Calculated properties

## intermetallic MnFeCoNi5 (Pmm2, orthorhombic), under biaxial strain of +1% in the (001) plane, other dimensions fixed
DFT (PBEsol) results
magnetic moment per atom: 1.32 Bohr magnetons per atom

## L12 Fe3Pd (Pm-3m)
DFT (PBE) results
magnetic moment per atom: 2.13 Bohr magnetons per atom